Computed values

unsupported (001) nanosheet comprising 4 cationic layers of orthorhombic Pca21-Hf0.5Zr0.5O2, c-axis polarization, alternating hafnium and zirconium planes, uptake of 1 OH⁻ per 26 Å² on the positive face and as many H⁺ on the negative face | r2SCAN+rVV10 (remark: not checked against measurements; sensitive to the arrangement of H) | E_vac at the face with positive polarisation charge referenced to E_vac at the face with negative polarisation charge: 0.05 eV
unsupported (001) nanosheet comprising 6 cationic layers of orthorhombic Pca21-HfO2, P ∥ c, 2 H2O(ads) per face and 1 H⁺ transferred (+ face → − face) per 26 Å² cell | r2SCAN+rVV10 (remark: not checked against measurements; sensitive to the arrangement of H) | E_vac at the face with positive polarisation charge referenced to E_vac at the face with negative polarisation charge: 0.74 eV
unsupported (111) nanosheet comprising 5 cationic layers of orthorhombic Pca21-ZrO2, polar axis ∥ c, biaxial strain ε = -3%, 1 × (OH⁻ on the +P face, H⁺ on the −P face) added per 43 Å² surface cell | PBEsol on r2SCAN+rVV10 geometries (remark: not checked against measurements; sensitive to the arrangement of H) | E_vac at the face with positive polarisation charge referenced to E_vac at the face with negative polarisation charge: -0.07 eV